Task: estimate the rSCAN result for PtSeS [P3m1] ((0001) in-plane biaxial strain of +3%).
Answer: DOS near E$_F$ (about ±0.2 eV) 0.138 states/eV per atom

Task: estimate the WC result for TiV$_2$ [Fd-3m] (under uniaxial strain of +1.5% in the [111] direction).
Answer: DOS near E$_F$ (about ±0.2 eV) 2.667 states/eV per atom

Q: What does PBEsol give for TiTa$_2$W$_3$ [P2/m] ((100) in-plane biaxial strain of +2.4%)?
A: The DOS near E$_F$ (about ±0.2 eV) is 1.027 states/eV per atom, the strain energy E$_s$ is 21.03 meV/atom and the average in-plane normal stress (+ tensile, − compressive) is 8.392 GPa.

Q: What does PBE give for BaCo$_2$CN [Fmmm] (+3% (001) biaxial strain, out-of-plane dimension fixed)?
A: The DOS near E$_F$ (about ±0.2 eV) is 0.590 states/eV per atom, the strain energy E$_s$ is 37.90 meV/atom and the average in-plane normal stress (+ tensile, − compressive) is 10.76 GPa.

Q: What does PBE give for Ge3SiC2 [P3m1] (at 3 GPa)?
A: The DOS near E$_F$ (about ±0.2 eV) is 0.306 states/eV per atom.

Task: estimate the PBE result for Nb$_2$TiC$_3$ [P-3m1].
Answer: DOS near E$_F$ (about ±0.2 eV) 0.342 states/eV per atom

Task: estimate the revPBE result for ScVPSb [P6$_3$mc] ([0001], [11-20] shear strain component = +1.12%) (remark: doubtful).
Answer: DOS near E$_F$ (about ±0.2 eV) 0.332 states/eV per atom

Task: estimate the PBE result for CoCuAl3 [P3m1].
Answer: DOS near E$_F$ (about ±0.2 eV) 0.281 states/eV per atom, ħω_p (directional average) 4.647 eV, in-plane Drude plasma frequency 5.032 eV, unscreened plasma frequency along c 3.763 eV, ρ$_{0λ}$ averaged over transport directions 15.61 10⁻¹⁶ Ω m² and product of resistivity and electron mean free path in the ab plane 13.22 10⁻¹⁶ Ω m²

Q: What does LDA give for WSi$_2$ [P6/mmm]?
A: The DOS near E$_F$ (about ±0.2 eV) is 0.419 states/eV per atom, the mean Fermi velocity ⟨v$_F$⟩ is 8.042 10⁵ m/s and the energy relative to the P6222 phase is 635.7 meV/atom.

Q: What does r²SCAN give for Sr2TiTaO6 [P4/mmm] (+0.75% shear strain between [110] and [001])?
A: The DOS near E$_F$ (about ±0.2 eV) is 0.213 states/eV per atom, the strain energy E$_s$ is 0.197 meV/atom and the shear stress τ is 0.681 GPa.

Task: estimate the PBEsol result for Ti$_2$W$_2$VN$_5$ [I4mm] (with the lattice vectors of Ti$_2$Nb$_2$VN$_5$).
Answer: DOS near E$_F$ (about ±0.2 eV) 0.508 states/eV per atom

Task: estimate the rev-vdW-DF2 result for Pb2RuTaO6 [Pmm2].
Answer: DOS near E$_F$ (about ±0.2 eV) 0.308 states/eV per atom, spin polarization P close to the Fermi level -45.29 % and maximum site-projected spin moment 0.687 μ_B

Task: estimate the rSCAN result for AgCu2Ge [F-43m] (at 6 GPa).
Answer: DOS near E$_F$ (about ±0.2 eV) 0.214 states/eV per atom and mean Fermi velocity ⟨v$_F$⟩ 10.92 10⁵ m/s

Task: estimate the rev-vdW-DF2 result for SbB$_3$N$_4$ [Pmm2].
Answer: DOS near E$_F$ (about ±0.2 eV) 0.218 states/eV per atom

Task: estimate the revTPSS result for IrCuAl$_6$ [P-6m2].
Answer: DOS near E$_F$ (about ±0.2 eV) 0.320 states/eV per atom

Q: What does PBE give for Ti2NbCo2Al3 [Pmm2] (-2.4% uniaxial strain along [100])?
A: The DOS near E$_F$ (about ±0.2 eV) is 0.902 states/eV per atom, the spin polarization P close to the Fermi level is 12.70 %, the maximum site-projected spin moment is 0.644 μ_B, the strain energy E$_s$ is 2.992 meV/atom and the σ (uniaxial, tension positive) is -2.290 GPa.

Task: estimate the r²SCAN result for D0a Cu$_3$Al.
Answer: DOS near E$_F$ (about ±0.2 eV) 0.317 states/eV per atom

Task: estimate the vdW-DF result for SnMoSe$_4$ [P2/m] (with the lattice vectors of SnMoS$_4$).
Answer: DOS near E$_F$ (about ±0.2 eV) 0.598 states/eV per atom

Q: What does rSCAN give for ZrTa2 [I4/mmm] (+3% uniaxial strain along [001], other dimensions held)?
A: The DOS near E$_F$ (about ±0.2 eV) is 1.194 states/eV per atom.

Task: estimate the LDA result for Sn2Cd3Se4Te [I4mm].
Answer: DOS near E$_F$ (about ±0.2 eV) 0.152 states/eV per atom

Task: estimate the LAK result for TiW7 [P2/m].
Answer: DOS near E$_F$ (about ±0.2 eV) 0.432 states/eV per atom

Q: What does PBE give for PtGe$_3$SSe$_3$ [R3m]?
A: The DOS near E$_F$ (about ±0.2 eV) is 0.654 states/eV per atom.

Task: estimate the PBE result for Ti2NbN3 [P-3m1].
Answer: DOS near E$_F$ (about ±0.2 eV) 0.457 states/eV per atom

Task: estimate the r²SCAN result for Ru$_3$Rh [Pm-3m].
Answer: DOS near E$_F$ (about ±0.2 eV) 0.921 states/eV per atom and mean Fermi velocity ⟨v$_F$⟩ 6.474 10⁵ m/s